Calculated properties

With r2SCAN+rVV10, we obtain for SrTiO3 (perovskite, 4 f.u. cell, 1 Ba in place of Sr) (stress-free, space group Pm) (remark: not checked against measurements; a lower form of the perovskite cell exists) a largest oxygen shift from the ideal position of 0.05 Å. With r2SCAN+rVV10, we obtain for BaTiO3 (perovskite, 8 f.u. cell, 5 Hf in place of Ti) (one quasi-random cell, stress-free, space group Amm2) (remark: not checked against measurements) a largest oxygen shift from the ideal position of 0.09 Å. Calculations on anatase TiO2 with 1 Lu for Ti and 1 Ta for Ti in 8 formula units (lowest arrangement found, stress-free, space group P2) with r2SCAN+rVV10 (remark: not checked against measurements; its symmetry isn't settled) yield a largest oxygen shift from the ideal position of 0.19 Å. With r2SCAN+rVV10, we obtain for the 4-formula-unit SrTiO3 perovskite supercell with 1 La substituted for Sr and 1 N for O (lowest arrangement found, stress-free, space group P1) (remark: not checked against measurements) a largest oxygen shift from the ideal position of 0.32 Å and a largest nitrogen shift from the ideal position of 0.10 Å. Calculations on a rutile cell of 8 TiO2 formula units in which 1 In and 1 V occupy Ti sites (lowest arrangement found, stress-free, space group P1) with r2SCAN+rVV10 (remark: not checked against measurements) yield a largest oxygen shift from the ideal position of 0.25 Å. With r2SCAN+rVV10, we obtain for Ruddlesden-Popper Sr3Ti2O7 with 4 Pb for Sr in 2 formula units (lowest arrangement found, stress-free, space group C2/m) (remark: not checked against measurements; functionals give different space groups) a largest oxygen shift from the ideal position of 0.63 Å. With r2SCAN+rVV10, we obtain for a (110) superlattice of perovskite SrTiO3 and BaTiO3 (3 and 1 cation planes in turn, stress-free, space group Pm) (remark: not checked against measurements) a largest oxygen shift from the ideal position of 0.06 Å. With r2SCAN+rVV10, we obtain for anatase TiO2 co-doped with 1 In and 1 Ta on Ti sites per 8 formula units (lowest arrangement found, stress-free, space group P-42m) (remark: not checked against measurements; its symmetry isn't settled) a largest oxygen shift from the ideal position of 0.18 Å. With r2SCAN+rVV10, we obtain for SrTiO3 (perovskite, 4 f.u. cell, 1 Ba in place of Sr) ((001) film clamped to the lattice of SrVO3, space group Cmm2) (remark: not checked against measurements; for one orientation of the dopants) a largest oxygen shift from the ideal position of 0.15 Å. Calculations on Sc-doped SrTiO3 perovskite with 1 Sc on Ti sites and 1 interstitial hydrogen per 4 f.u. (lowest arrangement found, stress-free, space group P1) with r2SCAN+rVV10 (remark: not checked against measurements) yield a largest oxygen shift from the ideal position of 0.61 Å, a ⟨H–X⟩ bond length of 0.989 Å, a shortest bond distance involving hydrogen of 0.989 Å and an ECN of H of 1. Calculations on a rutile cell of 16 TiO2 formula units in which 1 Ga and 1 Ta occupy Ti sites (lowest arrangement found, stress-free, space group Fmmm) with r2SCAN+rVV10 (remark: not checked against measurements) yield a largest oxygen shift from the ideal position of 0.02 Å. With r2SCAN+rVV10, we obtain for Al-doped SrHfO3 perovskite with 1 Al on Hf sites and 1 interstitial hydrogen per 8 f.u. (lowest arrangement found, stress-free, space group P1) (remark: not checked against measurements) a largest oxygen shift from the ideal position of 0.70 Å, a ⟨H–X⟩ bond length of 0.992 Å, a shortest bond distance involving hydrogen of 0.992 Å and an ECN of H of 1.